DFT results

Calculations on an O vacancy with added 2 H near the interface of orthorhombic Hf0.5Zr0.5O2(100) on amorphous SiO2 (3.0 Å into the orthorhombic Hf0.5Zr0.5O2 from interface 1) with TASK (remark: one site in one model; a metastable level in HSE06; the same calculation in HSE06 missed its lab check) yield a position of the +2/+1 level above the valence-band top of orthorhombic Hf0.5Zr0.5O2 of 4.51 eV and a position of the +1/0 level above the valence-band top of orthorhombic Hf0.5Zr0.5O2 of 1.47 eV.
With DFT (r2SCAN), we obtain for H interstitial near the o-Hf0.5Zr0.5O2(100)/a-Al2O3 interface (5.4 Å from interface 2 in a-Al2O3, bonded to 1 O for q = +1 and to 2 Al for q = -1) (remark: one site in one model; its depth differs with its charge; the same calculation in HSE06 missed its lab check) a position of the +1/-1 level above the valence-band top of orthorhombic Hf0.5Zr0.5O2 of 3.12 eV.